{"formula": "CsSnGaF6", "sg": "P1", "xc": "PET-MAD-S 1.6+D3(BJ) (machine-learned potential)", "energy of formation [eV/atom]": -2.8}
{"formula": "Ta5Pd2", "sg": "I4/mmm", "case": "+2.4% biaxial strain in the (001) plane", "xc": "HSE", "calculated band gap [eV]": 0.0}